Crystal	Space group	Case	Functional	Remark	Result
KCo(SeO4)2	C2/m	-	r²SCAN+U shifted to the HSE06 gap	-	refractive index at 589 nm 1.92
CuAuIn2S4	Fmm2	F(S), 8d site (0.22, 0, 0.86)	HSE06	further charges may be stable	E(+/−) - E_VBM 1.68 eV; E_CBM - E(+/−) 0.07 eV
Ag7Au3Zn	P3m1	197Au Mössbauer resonance	r2SCAN	-	QS(Au) -1.45 mm/s; principal component of the electric field gradient at the gold site -12.3 ×10²¹ V/m²; quadrupole asymmetry parameter for gold 0.83
YSc5N6	C2/m	Cr(Sc), Wyckoff position 4h (0, 0.17, 0.5)	r²SCAN with HSE06 band edges	-	zero-phonon line energy E_ZPL for capture of an electron by the defect with charge +1 0.79 eV; relaxation energy E_rel (electron capture, initial charge +1) 0.53 eV; ⟨ħω⟩ (e⁻ capture, initial q = +1) 58 meV; S (Huang–Rhys, lower bound) for e⁻ capture at q = +1 9.1; classical barrier for nonradiative electron capture in the +1 charge state 0.03 eV
SrFe3Ge2	P63/mmc	-	r²SCAN + SOC	-	magnetocrystalline anisotropy K 0.13 MJ/m³; MCA energy 0.029 meV per magnetic atom
Sc3Ir2Zn3	P-62m	-	r2SCAN	-	abs(C_Q) for Ir 431 MHz; highest nuclear quadrupole resonance frequency of iridium 215 MHz
TaNbAu2	Pmma	-	r2SCAN	-	principal component of the electric field gradient at the tantalum site 4.43 ×10²¹ V/m²; quadrupole asymmetry parameter for niobium 0.18
WMoS4	Cmm2	Mo(i)	HSE06	-	E(2+/+) - E_VBM 0.40 eV
Sr2V2O7	C2/m	Mo on V's site, in the growth that favours it most	r²SCAN with HSE06 band edges	-	charge-state +1 formation energy (E_F at the VB maximum) -1.82 eV; charge-state 0 formation energy (E_F at the VB maximum) 1.99 eV
Ni2RhPt	P4/mmm	-	r²SCAN + SOC	-	orbital contribution to the Rh magnetic moment with spins oriented along the c axis 0.076 μB; orbital contribution to the Pt magnetic moment with spins oriented along the c axis 0.080 μB; Ni orbital moment for magnetization along the a axis 0.041 μB; Rh orbital moment for magnetization along the a axis 0.081 μB
FeCoSi	P-3m1	-	r2SCAN	-	Fe 3d PDOS at E_F (states/eV/Fe atom) 0.21; Co 3d PDOS at E_F (states/eV/Co atom) 0.18; Si 3p PDOS at E_F (states/eV/Si atom) 0.16
Bi3InTe6	R3m	-	r²SCAN + SOC	The undoped crystal's own electrons and holes change the coefficient by 10 μV/K or more up to 10¹⁹ per cm³ at 300 K, up to 10²⁰ at 600 K and up to 10²⁰ at 900 K, and the second set's often at heavier doping and lower temperature too. Those values, of which some even have their sign reversed, hang on the gap, and on giving electrons and holes the same relaxation time. r2SCAN usually makes a gap too narrow. HSE06 gives these bands a gap of 0.03 eV	c-axis electrical conductivity per relaxation time σ/τ of the undoped material at 900 K 1.3 ×10¹⁸ per Ω m s
vanadia	Cc	Mn(V), position 4a, x/a = 0, y/b = 0.13, z/c = 0	r²SCAN with HSE06 band edges	-	no-phonon line energy for hole trapping by the defect in charge state +1 1.59 eV; d_FC (hole capture, initial charge state +1) 0.81 eV; average phonon energy for hole capture in charge state +1 78 meV; lower bound on the HR factor for hole capture at charge +1 10.4; crossing-point barrier for nonradiative multiphonon hole capture by the center in charge state +1 0.19 eV; E_em (radiative h⁺ capture, initial charge +1) 0.78 eV
K2HgNp3O12	C2/m	-	r2SCAN	-	principal component of the electric field gradient at the mercury site -60.6 ×10²¹ V/m²; quadrupole asymmetry parameter for mercury 0.08
SrBiCuSe3	P21/m	neutral v(Bi), under bismuth-rich conditions	r²SCAN+rVV10	-	ΔE_f without atomic relaxation 1.94 eV
Na2MgPaSe4	P2/m	-	r²SCAN+rVV10	-	mean Bader charge on sodium atoms 0.86 e; mean Bader charge on magnesium atoms 1.69 e; mean Bader charge on protactinium atoms 2.11 e; mean Bader charge on selenium atoms -1.38 e